Computed values

## amorphous InGaZnO4 of low density (4.75 g/cm³), O atom (bonded to 1 In, 1 Ga and 1 Zn; 3.59 Å from the defect) at interstitial H (charge +1; as a hydroxyl; nearest metals Zn at 2.4 Å, Zn at 2.4 Å, Ga at 2.7 Å, In at 2.9 Å and Zn at 3.4 Å)
LAK on r²SCAN geometries results
remark: such values missed their lab check; a learned potential made the glass
quadrupole coupling C_Q of ¹⁷O: 3.78 MHz